DFT results

GGA-PBEsol gives ZrSc3H4S2 (01-14) in P3m1, trigonal a surface energy of 1.31 J m-2.

isotropic Eliashberg theory in r²SCAN predicts that YLa2 in P6_3/mmc, hexagonal (spin-orbit: if heavy) (remark: relaxed again to a volume 9% larger than its try's) has an isotropic Eliashberg T_c (r2SCAN, SOC-corrected where applicable) of 13.5 K.

r²SCAN+rVV10 gives PbTlF3 in Pnma, orthorhombic a calculated energy gap of 3.03 eV.

r²SCAN predicts that Fe7Ti5Sb4 in P-43m, cubic has a B_0 of 139 GPa.